Computed values

gaseous V(CH3NCH2)(N(CH3)2)3; ωB97M-V//ωB97X-D3(BJ) (remark: a ground state's spin is unsure); singlet energy relative to the triplet: 32.1 kJ/mol
amorphous InZnO_x (In/Zn = 1/5), O atom (neighbours Zn at 1.96 Å (which has 4 O), Zn at 1.97 Å (4 O), Zn at 2.09 Å (5 O), In at 2.10 Å (5 O)), non-defective cell, melt-quench realization 4; LAK ΔSCF on r2SCAN geometries (remark: not checked against measurements; a learned potential made the glass); O 1s core-level binding energy shift relative to the O average in the defect-free film: -0.42 eV
3C-SiC, Vac_Si–As_Si, lowest-energy structure on the migration pathway; GGA-PBEsol (remark: a rival form or path lies close; not checked against measurements); algebraically smallest eigenvalue of Pij, the elastic dipole tensor, in the 0 charge state (positive if the crystal expands): -27.3 eV; second-largest principal component of the elastic dipole tensor for charge state 0 (positive if the defect expands the lattice): -4.3 eV; highest principal component of the elastic dipole tensor, P_max (charge state 0, positive for expansion of the host): 4.4 eV
Mo(N(CH3)2)4 + Si2H6 → Mo(N(CH3)2)3(SiH3) + SiH3N(CH3)2 (silylation, gas phase); ωB97X-D3(BJ) (remark: a ground state's spin is unsure); entropy change of the reaction at 298 K and 1 bar: 53.6 J/(mol K); ZPE contribution to the enthalpy of reaction: 0.4 kJ/mol
gas-phase ion-pair formation e⁻ + LaCl2(NEt2) → LaCl2⁻ + NEt2⁺ (rearranged) + e⁻; CCSD(T)//ωB97X-D3(BJ) (remark: not checked against measurements); minimum energy thermochemically required for the reaction at 0 K: 7.50 eV
monoclinic ZrO2 [P21/c], Vac_O–La_Zr, charge -2, spin 1/2, on the O site with 3 Zr at a mean 2.09 Å, about C1 symmetry, nucleus: Zr with 7 O at 2.06 to 2.26 Å, 3.55 Å from the atom with the most spin; HSE; Voronoi spin population of the atom: 0.009 electrons; local s-channel spin population (PAW-sphere projection): 0.002 electrons; d contribution to the site's PAW-sphere spin magnetisation: 0.007 electrons
amorphous InGaZnO4 (cooled at 3 K/ps), Zn atom (with a share of the trapped electrons; neighbours O at 1.98, 2.01 and 2.08 Å; nearest metal Ga at 2.50 Å; 1.42 Å from the defect) at an O vacancy with one H 2.4 Å away (charge -1; as H on metal; the missing O was bonded to 2 Ga and 1 Zn; the metals nearest to the vacant site are Zn at 1.4 Å, Ga at 1.4 Å, Ga at 2.0 Å, Zn at 3.4 Å and Zn at 3.7 Å); HSE06 on r2SCAN geometries (remark: such values missed their lab check; a learned potential made the glass; it may ionize in a larger cell; metals trap two of the electrons, and in HSE06 such forms are almost never as stable as charge +1); ⁶⁷Zn quadrupole coupling C_Q (eQV_zz/h): -14.5 MHz; η (EFG): 0.22
vitreous MgSiO3, reaction Si-O + HBr → Si-Br + H-O of one molecule with one Si-O bond, pristine network, typical Si–O bond of 1.73 Å (attacked Si: 4 O, leaving O: 2 Si, 1 Mg at 120° and 132° to the bond); r2SCAN+rVV10 (remark: a learned potential made the glass); atoms-in-molecules (AIM) charge on the Si undergoing attack: 3.22 e; Bader charge on the leaving O atom: -1.65 e
gas-phase reaction MoH2Cp2 + SiCl(OSiH3)3 → MoHCp2Cl + SiH(OSiH3)3, second reactant: a molecular model of a chloride; surface modeled: silica; r2SCAN-D4//ωB97X-D3(BJ) (remark: not checked against measurements); molar reaction enthalpy ΔrH at T = 298 K: 45.2 kJ/mol
Cl/Ge(001)-(2×1), reaction SiH2(g) + Cl* → SiH2Cl* (insertion in a surface bond) at a surface Sn atom next to Ge, surface cell area 2.56 nm²; transition-state theory on r2SCAN+rVV10 (remark: not checked against measurements; a lower path may exist); log₁₀ of the first-order rate constant for reaction from the adsorbed state, in s⁻¹, at 300 °C: 10.3; log₁₀ of the first-order rate constant for reaction from the adsorbed state, in s⁻¹, at 400 °C: 10.6; log₁₀ of the first-order rate constant for reaction from the adsorbed state, in s⁻¹, at 500 °C: 10.8
rutile GeO2 [P42/mnm], W on Ge's site, charge +1, spin 1/2, about D2h symmetry, nucleus: W with 6 O at 1.92 to 1.94 Å, part of the defect and with the most spin; PBEsol on HSE06 geometries (remark: transition-metal guests' couplings missed their lab check; much of the isotropic part may be the PAW potential's error; the PAW potential made test molecules' isotropic parts too large; the orbital term is left out, and may be large; the isotropic part lacks core polarization); ¹⁸³W isotropic hyperfine coupling constant: -21.2 MHz
vitreous Al2SiO5, reaction Al-O + NH3 → Al-NH2 + H-O of one molecule with one Al-O bond, one typical reaction site, bond length 1.8 Å, first shell of the attacked Al: 4 O, of the leaving O: 1 Si and 2 Al at 92° and 138° to the bond; PBE0-D3(BJ) on r2SCAN+rVV10 geometries (remark: barely checked against measurements; a learned potential made the glass; other bonds change too; probably about 0.2 eV too low, to judge by coupled cluster on molecules; the search is unsure in glasses with a metal); ETS (vs. free gas + empty glass): 2.72 eV; transition-state energy above the molecule's lowest state beside the bond: 2.92 eV
hydroxylated α-Al2O3(0001), with 15.3 bridging OH per nm², O atom (in CH3O3S; bonded to S, and to Al of the surface; accepting an H bond from O) of the adsorbed product of the step OH* + MeSO3H → O3SMe* + H2O, coverage 0.73 per nm²; r2SCAN ΔSCF on r2SCAN+rVV10 geometries (remark: not checked against measurements; the product may have lower forms); initial-state part of the O 1s shift (relative to O bonded to S in gaseous MeSO3H): -0.42 eV
LaF3(0001), ligand transfer F* + TiBr4 → Br* + TiFBr3, which hands Br to a top La atom (originally bonded to 9 F), 1.33 nm² cell; transition-state theory on ωB97M-V//r2SCAN+rVV10 (remark: r2SCAN+rVV10 missed its lab check on barriers; a higher saddle may lie on the way; other bonds change too; the products lie above the transition state; the saddle may be that of another motion); log10 of the first-order rate constant in s⁻¹ for reaction of the adsorbed reactant at 150 °C: 8.5; log10 of the first-order rate constant in s⁻¹ for reaction of the adsorbed reactant at 250 °C: 9.2; log10 of the first-order rate constant in s⁻¹ for reaction of the adsorbed reactant at 350 °C: 9.7
[Cu(C3H4N2)3]+ in aqueous media, trigonal planar, singlet, ligand bound by 3 ring N, protonated at ring N ×3; ligand, in any protonation state: imidazole; B3LYP-D4/C-PCM with no outer waters; Cu–N_ring bond distance: 2.001 angstrom
MgO [Fm-3m], Tc_Mg defect, charge +3, spin 1, about D4h symmetry, nucleus: O with 6 Mg at 2.08 to 2.14 Å, 3.6 Å from the atom with the most spin, mean of 8 alike; r2SCAN on HSE06 geometries (remark: in a test radical the isotropic part was over 25% off the all-electron value); ¹⁷O isotropic hyperfine coupling constant: -0.26 MHz; axial component of the ¹⁷O hyperfine tensor, (A∥ − A_iso)/2: 0.25 MHz